* Sr2AlRhO6 (112) (Cm): DFT-r2SCAN surface energy γ 1.2 J m-2
* AgGaS2 (130) (Pmc2_1): DFT-r2SCAN surface energy γ 0.3 J m-2
* zincblende RuC (110): DFT-r2SCAN surface energy γ 2.5 J m-2
* Sr3WO6 (112) (P2_1/c): DFT-r2SCAN surface energy γ 0.9 J m-2
* PdS (201) (P4_2/mmc): DFT-r2SCAN surface energy γ 0.8 J m-2
* LiBiSiS4 (110) (P4/nbm): r²SCAN+rVV10 surface energy γ 0.3 J m-2
* WGe2 (103) (I4/mmm): DFT-r2SCAN surface energy γ 1.8 J m-2
* Pb3Rh2Se3 (02-21) (R-3): r²SCAN+rVV10 surface energy γ 0.7 J m-2
* (BF3)(SeOF2)(CF4)2 (102) (P1): r²SCAN+D4 surface energy γ 0.1 J m-2
* ZnTe (10-13) (P6_422): r²SCAN+rVV10 surface energy γ 0.5 J m-2; vs experiment: ZnTe (F-43m): surface energy = 0.56 J/m² ((110) face, fracture energy, fracture experiments)
* CsLiZn2Te3 (221) (P4_2/mmc): r²SCAN+rVV10 surface energy γ 0.3 J m-2
* Ca4Zn2Te3 (P-3m1), (01-11) surface: r²SCAN+rVV10 surface energy γ 0.7 J m-2
* Si13C14P (41-50) (R3): DFT-r2SCAN surface energy γ 2.9 J m-2
* VTcN4H4 (001) (Pm): r²SCAN+rVV10 surface energy γ 0.2 J m-2
* Nb4As3Se (20-21) (P-6m2): DFT-r2SCAN surface energy γ 1.7 J m-2
* Co5Pt (R-3m), (0001) surface: DFT-r2SCAN surface energy γ 1.9 J m-2
* Sc2NS (10-14) (R-3m): DFT-r2SCAN surface energy γ 0.9 J m-2
* TiVO3 (11-23) (R3c): r²SCAN+U surface energy γ 1.6 J m-2
* perovskite NaMgH3 (100): DFT-r2SCAN surface energy γ 0.6 J m-2
* IrSbS3 (101) (Pnma): DFT-r2SCAN surface energy γ 0.4 J m-2
* Ba2BiF2 (103) (I4/mmm): r²SCAN+rVV10 surface energy γ 0.6 J m-2
* CuAlSi2As4 (001) (I-4): DFT-r2SCAN (remark: may be polar) surface energy γ 1.0 J m-2
* TiAl5 (011) (P2/m): DFT-r2SCAN surface energy γ 1.4 J m-2
* Hf2TiPt3Zn3 (Cmcm), (010) surface: DFT-PBEsol surface energy γ 1.8 J m-2